Computed values

r2SCAN on HSE06 geometries run on monoclinic HfO2 in P21/c, Nb on Hf's site next to interstitial F, charge -2, spin 1, about C1 symmetry, nucleus: O with 2 Hf at 2.00 to 2.01 Å and 1 Nb at 2.09 Å, 2.09 Å from the atom with the most spin (remark: the sign means little, as η is near 1) finished: quadrupole coupling eQVzz/h of ¹⁷O = 1.76 MHz